Simulation summary

| Formula | Space group | System | Method | Remark | Result |
|---|---|---|---|---|---|
| BaNdCuO2(BO3) | P4bm | - | r2SCAN and HSE06 | signs depend on the cell's orientation | piezoelectric strain coefficient (d15) 5.0 pC/N; piezoelectric strain coefficient (d31) -1.1 pC/N; piezoelectric strain coefficient (d33) 9.8 pC/N |
| Cu$_4$HfS$_4$ | I$\bar{4}$2m | absolute temperature 300 K | r2SCAN | - | lattice thermal conductivity 1.3 W/(m K); isotopically pure lattice thermal conductivity 1.3 W/(m K); lattice thermal conductivity in 100 nm grains 0.95 W/(m K); lattice thermal diffusivity 0.64 mm²/s; isochoric heat capacity 2.10 MJ/(m³ K); heat capacity weighted anharmonic linewidth percent of frequency 6.2 |